[PBEsol] Pt4ZnIn2Ga [Fmm2]: density of states within about 0.4 eV of the Fermi level = 0.391 states/eV per atom
[HSE06] Hf2Co3Al [P6_3/mmc], (10-10) surface, 13.0 Å film (remark: doubtful: it includes the strain energy of another functional's geometry): surface energy = 2.55 J/m2
[HSE12s] Sc6Ga2N [Fm-3m], Hg-for-Ga substitution, 1 in 8: density of states within about 0.4 eV of the Fermi level = 0.747 states/eV per atom
[r2SCAN] Rb2MgCl2Br2 [I4/mmm]: lattice constant a = 5.022 Å, lattice constant c = 17.02 Å
[PBEsol] TaNb7As2P6 [Cm], neutral vacancy on the P sublattice (site 1 of 6), 32-atom cell: density of states within about 0.4 eV of the Fermi level = 0.369 states/eV per atom
[PBEsol] Nb4B2SnAs [P-6m2], (11-20) surface, 6.6 Å film: surface energy = 2.75 J/m2
[PBEsol] Nb5Pt4Cu [P4/mmm], neutral Nb vacancy (site 3 of 3), 40-atom cell, from the pure elements: defect formation energy = 2.55 eV
[r2SCAN+D3(BJ)] VSeSH [Pm]: mean distance from Se to its 6 nearest neighbours = 2.503 Å, mean distance from S to its 6 nearest neighbours = 2.393 Å
[HISS] Mo2SSe2Te [Cm], 2D sheet, 2 layers: calculated smallest direct gap = 1.741 eV, hole mass (harmonic mean over directions) = 0.569 m_e
[HSE06] stannite-type Cu2HgSnTe4: calculated widest gap near the Fermi level = 0.379 eV, calculated gap between filled and empty levels = 0.379 eV
[r2SCAN] KLiHgF6 [P312]: lattice constant a = 5.370 Å, lattice constant c = 5.792 Å, density = 4.140 g/cm³, mean distance to the nearest neighbour = 2.093 Å, shortest distance between two atoms = 2.014 Å
[LDA] alpha-cristobalite BeF2 [P41212]: calculated widest gap near the Fermi level = 8.122 eV, calculated gap between filled and empty levels = 8.122 eV
[HSE06] CsGaBiH [P3m1], neutral H interstitial, 36-atom cell (remark: doubtful): net spin moment of the cell = 0.500 μB, largest spin moment on one atom = 0.098 μB
[MACE-MPA-0 (machine-learned potential)] IrCo2Al4 [Cmmm]: bulk modulus = 164 GPa
[HSE06] Rb2CaZn2Se4 [C2/m]: lattice constant a = 16.02 Å, lattice constant b = 4.178 Å, lattice constant c = 8.150 Å, density = 4.241 g/cm³, mean distance to the nearest neighbour = 2.738 Å, β of the conventional cell = 109.2 °
[r2SCAN] C15 NbCr2 [Fd-3m]: density of states within about 0.4 eV of the Fermi level = 1.028 states/eV per atom
[HISS] TaMn4Al3 [P4/mmm], (110) surface, 4.2 Å film: net moment = 1.70 μB/atom
[r2SCAN+rVV10] CdGeBr4 [C2/m], 2D sheet, 2 layers: mean distance to the nearest neighbour = 2.795 Å, height between the outermost atoms = 9.543 Å, mean spacing of the layers = 6.336 Å
[HSEsol] IrAg2Zn5 [C2/m], neutral antisite Zn on the Ag sublattice, 32-atom cell: density of states within about 0.4 eV of the Fermi level = 0.232 states/eV per atom
[MACE-MPA-0 (machine-learned potential)] Mg3Y3CuZnAl [P-6], neutral vacancy on the Y sublattice, 27-atom cell, from the pure elements (remark: doubtful: it relaxed to a cell whose proportions differ from the given one's by over 8%): defect formation energy = 2.71 eV
[PET-OMat-S (machine-learned potential)] V2MoMn [Fm-3m], Fe-for-Mn substitution, 1 in 8: substitution energy = 0.14 eV
[r2SCAN] CdSiAs2 [P-4m2], Al substituting for Si, 1 in 8: substitution energy = -1.04 eV
[HSE06] Cd6STe5 [C222], Sb-for-Te substitution (site 1 of 3), 1 in 20: calculated widest gap near the Fermi level = 0.752 eV, net spin moment of the cell = 1 μB, largest spin moment on one atom = 0.344 μB
[vdW-DF-cx] InAl3P4 [R3m], neutral antisite In on the P sublattice (site 1 of 4), 32-atom cell: calculated gap between filled and empty levels = 0.000 eV